Calculated properties

DFT (PBEsol) predicts that K2CdSnS4 (I-4) has a wavenumber of the lowest-lying optical phonon at the Brillouin zone centre (negative if imaginary) of 53.93 1/cm, a mean clamped-ion dielectric constant of 4.696, a static refractive index n(0) averaged over directions of 2.167 and a signed birefringence (nε − nω) of -0.091.